{"compound": "pristine α-Al2O3(0001)", "system": "Co atom (bonded to 7 C) of intact adsorbed CoCp(CO)2, at a coverage of 0.73/nm²", "method": "r2SCAN+rVV10", "minimum Co–C bond length [Å]": 1.68, "largest bond length d(Co–C) [Å]": 2.09, "z − z(top heavy atom of the adsorbate-free surface) [Å]": 3.2}